{"compound": "Si(100)-(2×1) with Br-saturated dimers (1 Br on each dimer Si)", "system": "one impact of a neutral 25 eV Kr atom, 0° incidence (along the normal), aimed 0.1 Å from the top Si atom, passing an Br 2.1 Å above the top at 0.77 Å and an Si at the top at 0.10 Å, slab temperature 0 K", "method": "r2SCAN molecular dynamics", "remark": "one trajectory, not a mean", "final kinetic energy of the remaining atoms after 641 fs [eV]": 3.56, "ΔE_pot(t_end = 641 fs) [eV]": 10.87, "energy transferred to the surrounding solid, modelled by damping, over the full 641 fs trajectory [eV]": 9.68}
{"compound": "a-SiO2 with F (reconstructed)", "system": "one impact of a neutral 15 eV Ar atom, incident along the normal, aimed at a point 0.1 Å from the highest atom, which is F, on a line that passes 0.10 Å from F 0.8 Å above the top and 1.02 Å from Si 0.4 Å below the top, slab at 0 K", "method": "r2SCAN molecular dynamics", "remark": "the total energy wasn't well conserved; one trajectory, not a mean; a learned potential made the glass", "final kinetic energy of the remaining atoms after 702 fs [eV]": 1.82, "ΔE_pot(t_end = 702 fs) [eV]": 5.25, "energy transferred to the surrounding solid, modelled by damping, over the full 702 fs trajectory [eV]": 8.61}